- BaPb (space group No. 63), (001) slab, terminated by BaPb over BaPb: r²SCAN surface energy 0.50 J/m²